Computed values

With transition-state theory on rev-vdW-DF2//r2SCAN+rVV10, we obtain for the reaction RuO4 → RuO3* + O* at a full inhibitor layer of pivalic acid (bound by tBuCOOH → C5H9O2* + ½ H2; 3.9 per nm²) on clean TiN(100) (1.78 nm² cell, gas at 10 Pa) (remark: not checked against measurements; each molecule is taken to wait as the bound ion; from a constrained structure, not a true saddle; the reference layer relaxed to a lower form; the top may be a constrained point on the way into the layer; with estimated vibrations) a log10 of the back-reaction rate constant in s⁻¹ at 250 °C of -16.8 and a log10 of the reaction probability at 250 °C of -11.6.

Calculations on the reaction MoOF4 → MoOF3* + F* on amorphous HfO₂ film surface with an areal OH density of 6.7/nm² (1.19 nm² cell, gas at 10 Pa) with transition-state theory on optB88-vdW//r2SCAN+rVV10 (remark: r2SCAN+rVV10 missed its lab check on sticking probabilities; a higher saddle may lie on the way; one patch of a glass that a learned potential made; other bonds change too) yield a log10 of the back-reaction rate constant in s⁻¹ at 250 °C of 7.5.

Calculations on the reaction GaMe3 → C3H8Ga* + H* (by C-H scission; GaMe3 = trimethylgallium) at a full inhibitor layer of butanethiol (bound by BuSH → C4H9S* + ½ H2; 5.9 per nm²), less one molecule per cell, on bare Mo(110) surface (1.54 nm² cell, gas at 10 Pa) with transition-state theory on r2SCAN+rVV10 (remark: not checked against measurements; from a constrained structure, not a true saddle; other bonds change too; the top may be a constrained point on the way into the layer; with estimated vibrations) yield a log10 of the back-reaction rate constant in s⁻¹ at 250 °C of -1.6.

Calculations on the reaction Mo(PhEt)2 → Mo(PhEt)* + PhEt* (Mo(PhEt)2 = bis(ethylbenzene)molybdenum) on bare Pt(111) surface (1.07 nm² cell, gas at 10 Pa) with transition-state theory on r2SCAN+rVV10 (remark: this method missed its lab check on sticking probabilities; from a constrained structure, not a true saddle; its electronic state is in doubt; with estimated vibrations) yield a log10 of the back-reaction rate constant in s⁻¹ at 250 °C of 1.8.

With transition-state theory on r2SCAN+rVV10, we obtain for the reaction Hf(NMe2)4 → C8H23HfN4* + H* (by C-H scission; Hf(NMe2)4 = tetrakis(dimethylamido)hafnium) at a full inhibitor layer of ethanol (bound by EtOH → C2H5O* + ½ H2; 6.7 per nm²) on bare W(110) (1.48 nm² cell, gas at 10 Pa) (remark: not checked against measurements; a product has no bond to the surface, and might desorb; an unconfirmed saddle; the inhibitors move aside, over an unknown barrier; with estimated vibrations) a log10 of the back-reaction rate constant in s⁻¹ at 250 °C of 2.0.

With transition-state theory on HSE06-D3(BJ)//r2SCAN+rVV10, we obtain for the reaction O-H* + Ru(PhEt)(Et-chd) → O-Ru(PhEt)(Et-chd·H)* (Ru(PhEt)(Et-chd) = (1-ethyl-1,4-cyclohexadiene)(ethylbenzene)ruthenium) at a full inhibitor layer of (dimethylamino)trimethylsilane (bound by SiMe3(NMe2) + H* → SiC3H9* + C2H7N; 2.8 per nm²) on amorphous SiO₂ film surface with an areal OH density of 4.1/nm² (1.45 nm² cell, gas at 10 Pa) (remark: not checked against measurements; a higher saddle may lie on the way; a spectator ligand has slipped on or left its metal; an unconfirmed saddle; one patch of a glass that a learned potential made; the slab has a lower form; with estimated vibrations) a log10 of the back-reaction rate constant in s⁻¹ at 250 °C of 6.0.

With transition-state theory on optB88-vdW//r2SCAN+rVV10, we obtain for the reaction [C4H9S]* + HfCl4 → Cl* + [C4H9S]HfCl3* at a full inhibitor layer of butanethiol (bound by BuSH → C4H9S* + H*; 4.4 per nm²) on bare NiSi(010), in the setting Pnma, whose b is the shortest axis (1.13 nm² cell, gas at 10 Pa) (remark: not checked against measurements; other bonds change too; the slab has a lower form; with estimated vibrations) a log10 of the back-reaction rate constant in s⁻¹ at 250 °C of 5.1.

Calculations on the reaction O-H* + Mo(NMe2)4 → O-Mo(NMe2)3* + HNMe2 (Mo(NMe2)4 = tetrakis(dimethylamido)molybdenum) on native cobalt oxide, modelled as wurtzite CoO(0001) with 5.7 bridging OH/nm² (1.40 nm² cell, gas at 10 Pa) with transition-state theory on optB88-vdW//r2SCAN+rVV10 (remark: r2SCAN+rVV10 missed its lab check on sticking probabilities; a spin crossing wasn't calculated; its electronic state is in doubt; this method nearly closes the oxide's gap) yield a log10 of the back-reaction rate constant in s⁻¹ at 250 °C of 4.6 and a log10 of the reaction probability at 250 °C of 0.0.